Formula & Space group & System & Theory & Remark & ΔH_f [eV per atom] \\
\hline
orthorhombic Ag3CuSe2 & #72 & - & GGA-PBEsol & doubtful: it relaxed to a cell whose proportions differ from the given one's by over 8% & 0.0 \\
tetragonal IrRhGe4 & #123 & - & SCAN & - & -0.4 \\
rhombohedral GdAgAl4Ge2 & #166 & - & GGA-PBEsol & - & -0.3 \\
octafluoronaphthalene (C10F8) & - & - & PET-MAD-S 1.6+D3(BJ) (machine-learned potential) & - & -0.9 \\
UAg2Ge2 & I4/mmm & - & HSE & doubtful: it includes the strain energy of another functional's geometry & -0.3 \\
Hg2Tl4SeS & P2/m & - & PBEsol+D3 & doubtful: it includes the strain energy of another functional's geometry & -0.2 \\
monoclinic Mo3SSe5 & #8 & - & r2SCAN+D3(BJ) & - & -0.8 \\
verbeekite (PdSe2) & - & - & HSE06+D3(BJ) & - & -0.4 \\
Zr3P4 & I-43d & - & GGA-PBEsol & - & -1.2 \\
monoclinic MnPtSi2 & #4 & FM state & GGA-PBEsol & - & -0.5 \\
monoclinic Zr2Ti2C3 & #12 & - & r²SCAN & - & -1.0 \\
tetragonal CaIr2Ga2 & #127 & - & vdW-DF2 & doubtful: it includes the strain energy of another functional's geometry & -0.4 \\
Cu3Ag2In & C2 & - & AM05 & doubtful: it includes the strain energy of another functional's geometry & 0.0 \\
hexagonal LaPdAs & #187 & - & HSE & - & -1.5 \\
tetragonal NaInGeS4 & #82 & - & WC & - & -0.7 \\
tetragonal NbFeGa5 & #123 & - & r²SCAN & - & -0.1 \\